Calculated properties

We ran BEEF-vdW on Pd3Pt3Ag2 [C2/m] (remark: doubtful) and found that its ΔH_mix relative to Pd3Ag (Cmmm) and Pt3Ag (Cmmm) is -4.182 meV/atom.